Calculated properties

compound & space group & system & theory & remark & result \\
\hline
wurtzite AlN with Y on 16.7% of the cation sites & - & (0001) film at +1% biaxial strain, one quasi-random Al40Y8N48 cell & r2SCAN+rVV10 & this method missed its lab check & piezoelectric coupling coefficient k_t^2 12.1 % \\
the reaction Si(CH3)2(N(C(CH3)(NCH(CH3)2))(CH(CH3)2))* → iPr-amd* + Si(CH3)2* on Cu(111) & - & iPr-amd: N,N'-diisopropylacetamidinate & harmonic transition-state theory on r2SCAN+rVV10//rev-vdW-DF2 & the same calculation in rev-vdW-DF2 missed its lab check on barriers & base-10 logarithm of the forward reaction rate constant in s⁻¹ at 200 °C 6.6; base-10 logarithm of the forward reaction rate constant in s⁻¹ at 300 °C 7.7; base-10 logarithm of the forward reaction rate constant in s⁻¹ at 400 °C 8.5; lg(k_rev/s⁻¹) at 300 °C, site-normalised, unit coverages 7.4 \\
gaseous GaCl(AsH3) & - & name: (arsine)chlorogallium & binary-encounter-Bethe (BEB) theory on Hartree-Fock orbitals with an ωB97M-V threshold & not checked against measurements & σ_ion (total, electron impact, 10 eV) 0.168 Å²; σ_ion (total, electron impact, 12 eV) 0.784 Å²; σ_ion (total, electron impact, 15 eV) 2.57 Å²; σ_ion (total, electron impact, 20 eV) 5.66 Å²; σ_ion (total, electron impact, 30 eV) 9.20 Å²; σ_ion (total, electron impact, 50 eV) 11.6 Å² \\
a-InGaZnO4 (cooling rate 270 K/ps) & - & O atom (bonded to 1 In, 1 Ga and 1 Zn; 2.57 Å from the defect) at an O vacancy holding one H (charge -1; as H on metal; the missing O was bonded to 2 In and 2 Zn; nearest metals Zn at 1.7 Å, Zn at 1.9 Å, In at 2.7 Å, In at 2.7 Å and Ga at 3.2 Å) & LAK on r2SCAN geometries & such values missed their lab check; a learned potential made the glass; metals trap two of the electrons, and in HSE06 such forms are almost never as stable as charge +1; includes a lasting rearrangement of the glass & C_Q(¹⁷O) -3.20 MHz \\
gaseous HfCl3(OtBu) & - & name: (tert-butoxo)trichlorohafnium & ωB97M-V//ωB97X-D3(BJ) & - & Hf 5d component of the MO hosting the attached electron after geometry relaxation of the anion 59 %; Hf 6s component of the MO hosting the attached electron after geometry relaxation of the anion 25 %; Cl 3p component of the MO hosting the attached electron after geometry relaxation of the anion 7 %; portion of the geometry-optimised anion's extra-electron orbital falling outside the shells occupied in the free atoms 7 %; RMS radius of the excess-electron orbital in the relaxed anion 1.8 Å \\
a-In–Ga–Zn–O with cation ratio In:Ga:Zn = 1:1:4 & - & Zn atom (bonded to 4 O; 2.48 Å from the defect) at an O vacancy (charge 0; the missing O was bonded to 1 In, 1 Ga and 1 Zn; nearest metals Ga at 1.4 Å, In at 1.8 Å, Zn at 2.5 Å, In at 3.5 Å and In at 3.5 Å) & r2SCAN & such values missed their lab check; a learned potential made the glass & ⁶⁷Zn quadrupolar coupling constant C_Q 19.6 MHz; quadrupolar asymmetry 0.74 \\
perovskite CaTiO3 with 1 Y for Ca and 1 Al for Ti in 8 formula units & - & one quasi-random cell, stress-free, space group P1, pseudocubic axes a ≤ b ≤ c & PBEsol & the same calculation in PBEsol on the r2SCAN+rVV10 structure missed its lab check & high-frequency dielectric constant along a 5.89; high-frequency dielectric constant along b 5.93; electronic (ion-clamped) permittivity along c 5.82 \\
AlRu & Pm-3m & free-standing 1.05 nm thick (110) film, 5 atomic layers thick, top surface covered by an ordered hydrogen overlayer at 7.9 atoms nm⁻² & r2SCAN & not checked against measurements; magnetic here, unlike the bulk, perhaps spuriously & hydrogen adsorption energy ΔE_ads per adatom (referenced to ½ H2, negative if favorable, without zero-point correction) -0.80 eV \\
Mo(110) (clean surface) & - & O atom (bonded to C, and to Mo of the surface) of intact adsorbed tricarbonyl(2,3-dimethylbutadiene)ruthenium, surface coverage 0.89 nm⁻² & r2SCAN on r2SCAN+rVV10 geometries & at best metastable, as a reacted form is lower & Q_Bader of O (ground state) -1.17 e; Bader charge of O with the core hole (hole charge included) -0.78 e; number of electrons gained by the adsorbate on core-hole formation from Bader analysis, which overestimates the charge transfer 0.85 \\
the intrinsic stacking fault on (111) in a random fcc Al0.833Ag0.167 alloy & - & without segregation & RPBE on r2SCAN geometries & the same calculation in r2SCAN missed its lab check & SFE 150 mJ/m² \\
clean C54 TiSi2(001) surface & - & O atom (in ClMoO2; bonded to Mo, and to Ti of the surface) of reacted MoO2Cl2 (split into ClMoO2 (on Si and Ti) and Cl (on Ti)), surface coverage 0.64 nm⁻² & PBEsol ΔSCF on r2SCAN+rVV10 geometries & not checked against measurements; the thin slab distorts; the surface is metastable, as it has a lower form; other products may be lower & chemical shift of the oxygen 1s binding energy relative to oxygen bonded to molybdenum in MoO2Cl2 vapour, corrected by adding the work function of the adsorbate-free surface -4.38 eV \\
am-Al2O3 with 7.2 F per nm² of surface & - & ligand transfer F* + SnCl4 → Cl* + SnFCl3, which hands Cl to a top Al atom (originally bonded to 2 O and 2 F), cell area 1.11 nm² & transition-state theory on RPBE//r2SCAN+rVV10 & r2SCAN+rVV10 missed its lab check on barriers; a higher saddle may lie on the way; a lower path may exist; one patch of a glass that a learned potential made; the products lie above the transition state; the surface is metastable, as it has a lower form & log10(rate/s⁻¹) per free site, from the gas at 1 Torr and 150 °C -12.6; log10(rate/s⁻¹) per free site, from the gas at 1 Torr and 250 °C -10.3; log10(rate/s⁻¹) per free site, from the gas at 1 Torr and 350 °C -8.6 \\
bare W(110) slab & - & reaction HfCl4 → HfCl3* + Cl* at a full inhibitor layer of butyl(dimethylamino)dimethylsilane (bound by SiMe2(nBu)(NMe2) → SiC8H20N* + ½ H2; 2.0 per nm²), less one molecule per cell,, supercell area of 1.48 nm² & rev-vdW-DF2//r2SCAN+rVV10 & not checked against measurements; the top may be a constrained point on the way into the layer & apparent activation energy relative to the separated reactants -0.38 eV; inhibitor-induced shift in transition-state energy (inhibited minus uninhibited surface, each at its best site) 2.24 eV \\
low quartz (SiO2) & - & silicon-site platinum, charge 0, spin 1, about C2 symmetry, nucleus: Pt with 4 O at 1.87 to 1.89 Å, part of the defect and with the most spin & PBEsol on HSE06 geometries & - & site spin magnetisation (Voronoi-cell integration) 0.931 electrons \\
clean Si(111)-2×2 with adatoms & - & band of the Si-B stretch of BH2 bonded to Si (mixed with the motion of the slab's own bonds; one mode per cell) at the reacting site after the step BH3(g) → BH2* + H* (at an adatom and the nearest rest atom (bare Si and bare Si)), simulation cell of 1.5 nm² & r2SCAN+rVV10 & the product may have lower forms & bond length averaged over the stretching bonds 1.977 Å; longitudinal Cartesian force constant between the bonded atoms 12.0 eV/Å² \\
isolated neutral Ne–V atom pair & - & lowest state identified, atoms colliding head-on, vs. initial relative kinetic energy & scalar-relativistic CCSD(T) & not checked against measurements & internuclear separation at closest approach for E = 1000 eV 0.4003 Å; internuclear separation at closest approach for E = 3000 eV 0.2474 Å \\
a (001) superlattice of rutile TiO2 and ZrO2 & - & 2 and 1 cation planes in turn, stress-free, space group C2/c, the ideal rutile cell's axes a ≤ b, single domain at 0 K and fixed strain & r2SCAN+rVV10 with PBEsol's Born charges and ε∞ & this method missed its lab check; the rutile cell can't hold a distortion that may lower it; its symmetry isn't settled; undoped rutile TiO2 comes out much too soft & average static permittivity ⟨ε_s⟩ 148; ε_⊥(ω = 0) normal to the layers 105; static dielectric tensor component ε_aa 169; static dielectric constant along b 169; c-axis static dielectric constant 105 \\
GaAs & - & hydrogen interstitial neighboring arsenic-site oxygen, charge 0, atom: O with 3 Ga at 1.99 Å, part of the defect & r2SCAN & - & QTAIM atomic charge of O in the ground state -1.15 e \\
single H trapped at an O vacancy in amorphous In–Ga–O with an In:Ga cation ratio of 2:1 & - & average of 4 sites, each surrounded by 2 In + 2 Ga & HSE06 & a learned potential made the glass; not checked against measurements & vacancy-filling energy per H relative to H2 gas, with charge +2 empty and +1 filled and the Fermi energy at the conduction-band minimum (negative if favorable) -0.09 eV \\
Sn atom dissolved interstitially in amorphous Al2O3 & - & ensemble mean over amorphous models, lowest-energy site in each & r2SCAN & not checked against measurements; a learned potential made the glass & charge-state transition level (+4/+2) referenced to the VBM 0.70 eV; charge-state transition level (+2/0) referenced to the VBM 3.16 eV \\
gaseous SiF(OH)2 & - & name: fluorodihydroxosilicon & ωB97M-V without VV10//ωB97X-D3(BJ) & not checked against measurements & average static electronic dipole polarizability 5.60 Å3 \\
monoclinic ZrO2 & - & zirconium-site chromium, μ_tot(q = 0) = 2 μB, μ_tot(q = -1) = 3 μB & r2SCAN & the host also self-traps holes; from an extrapolated curve; such barriers missed their lab check, and real ones can be far lower & E_b,p (classical, CC diagram, q = -1 before capture) 0.03 eV \\
gas-phase reaction SiI3OCH(CH3)2 → CH3CHCH2 + SiI3OH & - & - & optB88-vdW//PBE0-D3(BJ) & the same calculation in ωB97M-V missed its lab check on main-group barriers & activation enthalpy of an individual reaction step at 298 K 185.1 kJ mol⁻¹ \\
hexagonal La2O3(0001) hydroxylated to 10.0 OH/nm² & - & reaction O-H* + Ta(NtBu)(NEt2)3 → O-Ta(NtBu)(NEt2)2* + HNEt2 (first ligand exchange), surface supercell of 1.20 nm² & r2SCAN+rVV10 & not checked against measurements; includes a rearrangement after desorption & ΔE_des of the gaseous product -0.55 eV \\
amorphous carbon-doped silicon oxide (SiCOH) with a methyl/Si molar ratio of unity (represented by Si22C22O33H66) & - & one He atom, at the migration bottleneck of one model cell, inside a ring containing 14 Si and 14 O, centre 1.59 Å from the nearest atom of the guest-free glass, minimum guest–host distance 2.17 Å (He–H) & r2SCAN+rVV10 & the glass is a bond-switching model & jump length across the barrier 5.5 Å; max net atomic shift over the hop (glass atoms only) 0.7 Å; single-hop migration barrier from the shallower site (coarser settings) 0.16 eV; activation energy for that single hop out of the deeper well (coarser computational settings) 0.22 eV \\
interstitial H near the interface of Si3N4 on the polar faces of Al0.25Ga0.75N & - & 5.4 Å into the amorphous Si3N4 from interface 2, the N face, (000-1), of Al0.25Ga0.75N against Si3N4, bonded to 1 N at charge +1, bonded to 1 Si at charge -1, Fermi level at the VBM of Al0.25Ga0.75N, against H2 molecules & HISS & one site in one model; includes a wider rearrangement of the stack; not converged with the cell's size; not checked against measurements & formation energy, charge state 0 1.16 eV \\
gaseous Ga(acac)2⁺ & - & singlet, cation of: bis(acetylacetonato)gallium & ωB97X-D3(BJ) & - & distance from central Ga to ligand O 1.839 Å; smallest angle subtended at gallium by two bonded oxygen atoms 101 degrees; ∠(O–Ga–O)_max 114 degrees \\
Rh(111) (clean surface) & - & F atom (bonded to Rh of the surface; one of 2 alike) of reacted SF6 (split into F3S (on Rh) and 3 × F (on Rh)), surface coverage 1.01 nm⁻² & r2SCAN+rVV10 & other products may be lower & bond length between adsorbate F and surface Rh 2.08 Å; height h above the top non-H atom of the adsorbate-free slab 2.1 Å \\
clean Si0.5Ge0.5(001)-2×1 & - & band of the bend of SiH bonded to Ge and two Si (2 modes per cell) at the reacting site after the step AsH3(g) → AsH2* + H* (at the two atoms of one dimer (bare Si and bare Si)), 2.5 nm² cell & rev-vdW-DF2 & the product may have lower forms & intensity-weighted average harmonic wavenumber 588 cm^-1 \\
gas-phase dissociation RhCp(CO)(NMe3) → Rh(CO)(NMe3) + Cp & - & - & PBE0-D3(BJ)//ωB97X-D3(BJ) & not checked against measurements & ΔE_diss(0 K) 2.96 eV \\
clean Si(001)-2×1 & - & reaction PH3(g) → PH2* + H* (dissociative adsorption; PH2 goes to the Si atom and H to the C atom) at the two atoms of one dimer (bare Si and bare C), 2.36 nm² cell & r2SCAN+rVV10 & this method missed its lab check on barriers; the adsorbed state is at another site & barrier height referenced to the adsorbed state 1.01 eV \\
interstitial nickel within the layer of free-standing single-layer 1T-SnS2 & - & - & r2SCAN+rVV10 & the same atoms are lower as another defect; not checked against measurements & binding energy of the free neutral atom to the sheet (positive if bound) 3.56 eV \\